First-principles data

With DFT-PBEsol, we obtain for a 2D sheet of PtSn2SSe5 (biaxially strained in plane by +4.5%) an elastic strain energy of 40.25 meV/atom and a mean in-plane 2D stress (positive = tensile) of 3.276 N/m.

Calculations on Ge3Si5 (P3m1) (+3.6% shear strain between [1-100] and [11-20]) with Tersoff (force field) yield an elastic strain energy of 4.639 meV/atom and a τ of 1.961 GPa.

With PET-OMAD-S (machine-learned potential), we obtain for NbTaN (Cm) (biaxial ε_∥ = +1.5%, (001) plane) an elastic strain energy of 6.233 meV/atom and a half-trace of the in-plane stress tensor (compression negative) of 5.014 GPa.

Calculations on FeCo (Cm) ([100] axis strained uniaxially by +0.8%) with MEAM (force field) yield an elastic strain energy of 0.272 meV/atom and a longitudinal stress in uniaxial tension (+) or compression (−) of 0.928 GPa.

Calculations on ferroelectric orthorhombic ZrO2 (biaxial ε_∥ = -0.5%, (001) plane) with rigid-ion Morse (force field) yield an elastic strain energy of 1.116 meV/atom and a half-trace of the in-plane stress tensor (compression negative) of -3.171 GPa.

Calculations on Mo6W (Fmmm) (biaxial ε_∥ = +1.5%, (001) plane) with EAM (force field) yield an elastic strain energy of 9.784 meV/atom and a half-trace of the in-plane stress tensor (compression negative) of 6.476 GPa.

With DFT-PBE, we obtain for SnZnF6 (Pm) (biaxial ε_∥ = -1.5%, (100) plane) an elastic strain energy of 2.474 meV/atom and a half-trace of the in-plane stress tensor (compression negative) of -1.934 GPa.

With MACE-MPA-0 (machine-learned potential), we obtain for Sr2OI2 (Ibam) (-0.5% biaxial strain in the (100) plane) an elastic strain energy of 0.190 meV/atom and a half-trace of the in-plane stress tensor (compression negative) of -0.183 GPa.

With PBE+D3(BJ), we obtain for MoWS2Se2 (P-6m2) (biaxial ε_∥ = -1%, (0001) plane) an elastic strain energy of 3.081 meV/atom and a half-trace of the in-plane stress tensor (compression negative) of -2.705 GPa.

With MACE-MPA-0+D3(BJ) (machine-learned potential), we obtain for a sheet of SnSSe (-1.2% uniaxial strain along a shortest lattice vector) an elastic strain energy of 1.105 meV/atom and a 2D uniaxial stress σ (positive in tension) of -0.741 N/m.

Calculations on InSc2YN4 (I-4m2) (biaxial ε_∥ = +1.5%, (001) plane) with DFT-PBEsol yield an elastic strain energy of 6.065 meV/atom and a half-trace of the in-plane stress tensor (compression negative) of 5.067 GPa.

With MACE-MPA-0 (machine-learned potential), we obtain for Pt2FeMn (I-4m2) ([001] axis strained uniaxially by -1%) an elastic strain energy of 0.741 meV/atom and a longitudinal stress in uniaxial tension (+) or compression (−) of -1.640 GPa.

With DFT (LDA), we obtain for ordered Cd0.5Zn0.5Te (R3m) (biaxial ε_∥ = -0.75%, (0001) plane) an elastic strain energy of 0.945 meV/atom and a half-trace of the in-plane stress tensor (compression negative) of -0.681 GPa.

Calculations on ordered Sn0.75Si0.25 (P3m1) ([0001] axis strained uniaxially by -0.75%) with PET-OMat-S (machine-learned potential) yield an elastic strain energy of 0.447 meV/atom and a longitudinal stress in uniaxial tension (+) or compression (−) of -0.604 GPa.

With PET-OMat-S (machine-learned potential), we obtain for AlGaIr4Be2 (R-3m) (+1.6% biaxial strain in (0001), no Poisson relaxation) an elastic strain energy of 10.31 meV/atom and a half-trace of the in-plane stress tensor (compression negative) of 7.871 GPa.

With DFT-PBEsol, we obtain for a 2D sheet of GeBi2S2Te2 (uniaxial ΔL/L_0 = +1.6% along the in-plane direction orthogonal to a shortest lattice vector) an elastic strain energy of 1.191 meV/atom and a 2D uniaxial stress σ (positive in tension) of 1.134 N/m.

Calculations on ordered Sn0.75Ge0.25O2 (C2/m) (biaxial ε_∥ = +2%, (001) plane) with rigid-ion Morse (force field) yield an elastic strain energy of 9.822 meV/atom and a half-trace of the in-plane stress tensor (compression negative) of 6.804 GPa.

With PET-OMat-S (machine-learned potential), we obtain for Sn4InPdY2 (P4/mmm) ([110] axis strained uniaxially by -1.5%) an elastic strain energy of 1.276 meV/atom and a longitudinal stress in uniaxial tension (+) or compression (−) of -1.167 GPa.

Calculations on berlinite-type GaPO4 (applied [1-100]–[0001] shear of +4.5%) with DFT-PBEsol yield an elastic strain energy of 2.887 meV/atom and a τ of 1.630 GPa.

With PET-MAD-S 1.6+D3(BJ) (machine-learned potential), we obtain for Hf2SrBaO6 (P4/mmm) (biaxial ε_∥ = +1.5%, (001) plane) an elastic strain energy of 7.453 meV/atom and a half-trace of the in-plane stress tensor (compression negative) of 5.468 GPa.

With GFN1-xTB (tight binding), we obtain for In6N5P (P3m1) (+1.6% biaxial strain in (0001), no Poisson relaxation) an elastic strain energy of 4.504 meV/atom and a half-trace of the in-plane stress tensor (compression negative) of 2.325 GPa.

With MEAM (force field), we obtain for NiFeMn (I4mm) (biaxial ε_∥ = +0.75%, (001) plane) an elastic strain energy of 0.656 meV/atom and a half-trace of the in-plane stress tensor (compression negative) of 1.183 GPa.

With GFN1-xTB (tight binding), we obtain for Ga3AlP4 (R3m) (+6.75% shear strain between [1-100] and [11-20]) an elastic strain energy of 13.41 meV/atom and a τ of 2.865 GPa.

With GFN1-xTB (tight binding), we obtain for Ga4P3N (Cm) (+2.4% biaxial strain in (010), no Poisson relaxation) an elastic strain energy of 11.85 meV/atom and a half-trace of the in-plane stress tensor (compression negative) of 3.706 GPa.